DFT results

Calculations on an O vacancy near the interface of amorphous Al2O3 on monolayer MoS2 (5.3 Å into the amorphous Al2O3 from interface 2, at a site bonded to 3 Al) with HSE06+D3(BJ) (remark: one site in one model; one charge is only metastable; a nearby site is lower; a lower state of another sort isn't counted; not converged with the cell's size; a lower structure may be missing; this method missed its lab check; includes rebonding) yield a vertical +1 → +2 transition level above the valence band maximum of monolayer MoS2 of 0.55 eV, an energy gained by relaxing the defect in charge state +2 from the geometry of charge state +1 of 2.87 eV and an offset ΔQ of the potential energy minima in the configuration coordinate diagram, +2/+1 of 6.3 amu^½ Å.
Calculations on SiH2I adsorbed on silicon-terminated IrSi(011) (lattice axes b < a < c) with a precoverage of 7.6 Si per nm² (1.57 nm² cell) with RPBE//rev-vdW-DF2 (remark: the same calculation in rev-vdW-DF2 missed its lab check on clean surfaces; an adsorbed state may be short-lived) yield an adsorption energy relative to that on the clean surface (positive = destabilized) of 0.88 eV.
With RPBE, we obtain for titanium mononitride (TiN) in Fm-3m, No. 225 (in shear on (111) along [11-2], other stresses relaxed) (remark: the same calculation in r2SCAN missed its lab check; in r2SCAN an instability sets in before the peak) an ideal shear strength (first maximum of the true stress) of 43.2 GPa.
Calculations on an extra Ag atom in organosilicate glass (SiCOH) with two methyl groups to three Si (charge 0, mean over cells) with DFT-r2SCAN (remark: the glass is a bond-switching model) yield a Bader charge of Ag at the transition state of migration of 0.08 e, a transition-state total magnetic moment for migration of 1 μ_B, a nearest-neighbor distance of Ag at the transition state of migration of 2.31 Å and a transition-state strain energy of the glass matrix for migration of 0.14 eV.
With r2SCAN+rVV10, we obtain for a single Nb adatom on bare InAs(110) (remark: the adatom is metastable, as it's lower once it enters or rearranges the surface; it lies within the top layers, so is no ordinary adatom; functionals disagree on its spin) a distance to the closest As atom at the energetically most favorable site of 2.64 Å, a Δz from the clean surface's topmost atom, at the most stable binding site of -0.12 Å, a Bader charge q in the most favorable site of 0.86 e and an absolute Hirshfeld spin moment of the adatom at its most stable site of 2.10 μ_B.
With HSE06 ΔSCF on r2SCAN+rVV10 geometries, we obtain for a C atom (bonded to 2 H, C and Al; one of 3 alike) of intact adsorbed AlEt3 on AlN(0001) slab with a mixed top termination of 75% Al–NH2 and 25% Al–NH3 (coverage 1.00 per nm²) (remark: not checked against measurements; the slab has an unscreened polarization field) a C 1s core-level shift vs. C bonded to 2 H, C and Al in gas-phase Al(C2H5)3 of -2.32 eV.
Calculations on an O atom (bonded to 3 In and 1 Zn at 2.09 to 2.15 Å) in amorphous In-Ga-Zn oxide (In:Ga:Zn = 1:1:2) (defect-free, quenched sample 8) with LAK on r2SCAN geometries (remark: such values missed their lab check; a learned potential made the glass) yield a ¹⁷O C_Q of 2.64 MHz.
With PBEsol on HSE06 geometries, we obtain for a Ge-for-Zr substitution adjacent to a Sc-for-Zr substitution (Ge_Zr–Sc_Zr) in baddeleyite (zirconium dioxide) (charge 0, spin 1/2, about C1 symmetry) (remark: a lower, rearranged state exists) a net unpaired spin on all germanium atoms combined of 0.00 electrons, a net unpaired spin on all oxygen atoms combined of 1.01 electrons, a net unpaired spin on all scandium atoms combined of 0.01 electrons and a net unpaired spin on all zirconium atoms combined of -0.01 electrons.
With r2SCAN+rVV10, we obtain for the band of the Si-H stretch of SiH2 bonded to N and O (2 modes per cell) at the reacting site after the step O-SiMe3* + SiH2(NEt2)2 → O-SiH2(NEt2)* + SiMe3(NEt2) (earlier: SiMe3(NMe2) binds at O-H and loses NMe2 as HNMe2) on Q³ α-cristobalite SiO2(101) surface (4.9 SiOH nm⁻²) (1.6 nm² cell) (remark: such values missed their lab check in r2SCAN+rVV10; the product may have lower forms) a lowest harmonic normal-mode frequency within the band of 2214 cm^-1, an ω_harm (highest mode of the band) of 2233 cm^-1, a harmonic frequency (E ⊥ surface) of 2214 cm^-1 and a harmonic vibrational frequency (E ∥ surface) of 2223 cm^-1.
With HISS, we obtain for a Mg-for-Al substitution adjacent to an interstitial H atom (Mg_Al–H_i) in sapphire (aluminum oxide) (net spin 1 μB at charge +1 and 0 μB at charge 0, in a metastable form at charge +1) (remark: one charge is never the lowest (negative U)) a generalized coordinate change ΔQ, charge states +1/0 of 1.98 amu^½ Å and a maximum atomic displacement between charge states +1 and 0 of 0.23 Å.
Calculations on the reaction AlMe3 → AlMe2* + Me* (dissociative adsorption) on bare Ge(100), with buckled dimers (p(2×2)) (1.28 nm² cell) with r2SCAN+rVV10 (remark: not checked against measurements; a more strongly bound state lies off this path) yield a binding energy before reaction (negative if bound) of -0.61 eV.
Calculations on B on Si's site next to Sb on Si's site in zinc-blende SiGe in F-43m (an ordered alloy, charge 0, Cs symmetry, local vibrational mode: the 3rd highest of 3) with RPBE at r2SCAN's lattice yield a harmonic wavenumber for a supercell of 64 lattice sites with single-k-point sampling of 531 cm^-1.